crystal & space group & system & functional & remark & result \\
\hline
cubic CrAl$_7$ & Fm$\bar{3}$m & Cr$_\text{Al}^{0}$ center (next to 12 Al), supercell size: 32 atoms & rev-vdW-DF2 & doubtful & total spin moment per cell 12.26 μB \\
trigonal GeBi$_4$Te$_7$ & P$\bar{3}$m1 & Pt$_\text{Bi}$ center (site 2 of 2), substitution level 1/12 & PBEsol & doubtful: the moment doesn't fit the electron count, so bands are partly filled on this k-mesh & total spin moment per cell 0.876 μB; largest single-site spin moment (m$_{max}$) 0.177 μB \\
powellite (calcium molybdate) & - & Cr$_\text{Ca}$ center, substitution level 1/4 & BLYP & - & total spin moment per cell 4 μB; largest single-site spin moment (m$_{max}$) 3.048 μB \\
monoclinic ordered Mg$_{0.5}$Cd$_{0.5}$S$_{0.75}$Se$_{0.25}$ & Cm & v$_\text{Mg}^{0}$ center (next to 4 S), supercell size: 32 atoms & AM05 & doubtful: the moment doesn't fit the electron count, so bands are partly filled on this k-mesh & total spin moment per cell 1.674 μB; largest single-site spin moment (m$_{max}$) 0.293 μB \\
Mg4AuCu & I422 & Mn substituting for Cu, 1 in 4 & HSE12 & doubtful & total spin moment per cell 4.046 μB \\
Ti3SiO8 & Cm & V substituting for Ti (5-fold site), 1 in 9 & PBEsol & - & total spin moment per cell 1 μB \\
orthorhombic BaTiO$_3$ (BTO) & Amm2 & Ir$_\text{Ti}$ center, doped with 25% iridium & r²SCAN-L & - & total spin moment per cell 1 μB; largest single-site spin moment (m$_{max}$) 0.539 μB \\
trigonal InGa$_2$TeSe$_2$ & P3m1 & Bi$_\text{Te}$ center (site 2 of 2), substitution level 1/8 & LDA & doubtful: the moment doesn't fit the electron count, so bands are partly filled on this k-mesh & total spin moment per cell 0.556 μB; largest single-site spin moment (m$_{max}$) 0.253 μB \\
trigonal CoAl$_{11}$ & P$\bar{3}$m1 & Pt$_\text{Co}$ center, substitution level 1/4 & PBEsol & doubtful & total spin moment per cell 1.453 μB \\
Ca$_2$MnI$_6$ & - & v$_\text{I}^{0}$ center in a sheet, supercell size: 36 atoms & r2SCAN & - & total spin moment per cell 19 μB; largest single-site spin moment (m$_{max}$) 4.553 μB \\
trigonal InAl$_2$P$_3$ & P3m1 & Zn$_\text{Al}$ center (site 4 of 4), substitution level 1/16 & SCAN+rVV10 & doubtful: the moment doesn't fit the electron count, so bands are partly filled on this k-mesh & total spin moment per cell 0.556 μB; largest single-site spin moment (m$_{max}$) 0.048 μB \\
cubic ordered W$_{0.25}$Mo$_{0.75}$ & Fm$\bar{3}$m & Mn$_\text{Mo}$ center (next to 8 Mo), substitution level 1/24 & HSE06 & doubtful: the moment doesn't fit the electron count, so bands are partly filled on this k-mesh & total spin moment per cell 2.75 μB; largest single-site spin moment (m$_{max}$) 3.857 μB \\